First-principles data

## initially bare TiN(111), ending in Ti, then modified (N replaced by 3 Cl: 3.2 per nm²), recoil ejection of Cl from the surface, outward normal impulse on an outermost chlorine atom bound to the surface via 3 titanium neighbors, recoil energy 5.047 eV, one trajectory in a 0.93 nm² simulation cell at 0 K
r2SCAN molecular dynamics results
kinetic energy of the Cl along the normal (at 107.48 fs): 0.84 eV